Computed values

r2SCAN+D3(BJ)-ATM gives K3HF2 (space group Immm) a ΔEf of -2.1 eV atom⁻¹.